| Crystal | Symmetry | System | Theory | Remark | Result |
|---|---|---|---|---|---|
| rutile tin(IV) oxide | - | Sn-site Ir | r2SCAN | the spin is unsure | unpaired electron number in the q = +3 state 0.0; unpaired electron number in the q = +2 state 1; unpaired electron number in the q = +1 state 2; unpaired electron number in the q = 0 state 1; local magnetic moment on the Ir atom in charge state +2, within its PAW sphere 0.54 μB; local magnetic moment on the Ir atom in charge state +1, within its PAW sphere 1.16 μB |
| zincblende zinc monoselenide | - | Se-site B | r2SCAN | the spin is unsure | unpaired electron number in the q = +1 state 0.0; unpaired electron number in the q = 0 state 1; unpaired electron number in the q = -2 state 1; local magnetic moment on the B atom in charge state 0, within its PAW sphere 0.25 μB; local magnetic moment on the B atom in charge state -2, within its PAW sphere 0.24 μB |
| ordered Hf0.5Zr0.5O2 | No. 2 | Hf-site La, atomically ordered alloy | r2SCAN | - | unpaired electron number in the q = +1 state 0.0; unpaired electron number in the q = 0 state 1; unpaired electron number in the q = -1 state 0.0 |
| Pb2ZrTiO6 | R3m | Ru on Ti's site | r2SCAN | the spin is unsure | unpaired electron number in the q = -2 state 0.0; local magnetic moment on the Ru atom in charge state +3, within its PAW sphere 0.85 μB; local magnetic moment on the Ru atom in charge state +2, within its PAW sphere 1.43 μB; local magnetic moment on the Ru atom in charge state +1, within its PAW sphere 2.01 μB; local magnetic moment on the Ru atom in charge state 0, within its PAW sphere 1.50 μB; local magnetic moment on the Ru atom in charge state -1, within its PAW sphere 0.83 μB |
| zinc-blende GaAs | F-43m | Cr on Ga's site | r2SCAN | - | unpaired electron number in the q = +1 state 2; unpaired electron number in the q = 0 state 3; unpaired electron number in the q = -1 state 4; local magnetic moment on the Cr atom in charge state +1, within its PAW sphere 2.64 μB; local magnetic moment on the Cr atom in charge state 0, within its PAW sphere 2.95 μB; local magnetic moment on the Cr atom in charge state -1, within its PAW sphere 3.25 μB |
| Si2CN4 (silicon carbodiimide nitride) | No. 41 | C-site B | r2SCAN | - | unpaired electron number in the q = 0 state 1; unpaired electron number in the q = -1 state 0.0 |
| α-aluminum(III) oxide | No. 167 | Al-site W | r2SCAN | the spin is unsure | unpaired electron number in the q = +3 state 0.0; unpaired electron number in the q = +2 state 1; unpaired electron number in the q = +1 state 2; unpaired electron number in the q = 0 state 3; unpaired electron number in the q = -1 state 2; unpaired electron number in the q = -2 state 1 |
| 2H-molybdenum(IV) telluride | No. 194 | Mo-site Al | r²SCAN+rVV10 | the spin is unsure | unpaired electron number in the q = -1 state 2; unpaired electron number in the q = -2 state 1; local magnetic moment on the Al atom in charge state -1, within its PAW sphere -0.01 μB; local magnetic moment on the Al atom in charge state -2, within its PAW sphere 0.00 μB |
| ZrO2 (zirconium(IV) oxide) | No. 29 | interstitial Ar atom | r2SCAN | the spin is unsure; a lower state may be missing | unpaired electron number in the q = +4 state 0.0; unpaired electron number in the q = 0 state 0.0; unpaired electron number in the q = -1 state 1; local magnetic moment on the Ar atom in charge state -1, within its PAW sphere 0.00 μB |
| zincblende zinc telluride | - | Zn-site Ta | r²SCAN+rVV10 | the spin is unsure | unpaired electron number in the q = +2 state 1; unpaired electron number in the q = +1 state 2; unpaired electron number in the q = 0 state 3; unpaired electron number in the q = -1 state 2; local magnetic moment on the Ta atom in charge state +2, within its PAW sphere 0.71 μB; local magnetic moment on the Ta atom in charge state +1, within its PAW sphere 1.29 μB |
| LiNbO3-type lithium metatantalate | - | Ta-site Y | r2SCAN | - | unpaired electron number in the q = +2 state 0.0; unpaired electron number in the q = -1 state 1; unpaired electron number in the q = -2 state 0.0 |
| MgO | Fm-3m | Hf on Mg's site | r2SCAN | the spin is unsure | unpaired electron number in the q = +2 state 0.0; unpaired electron number in the q = +1 state 1; unpaired electron number in the q = 0 state 2; local magnetic moment on the Hf atom in charge state +1, within its PAW sphere 0.68 μB; local magnetic moment on the Hf atom in charge state 0, within its PAW sphere 1.16 μB |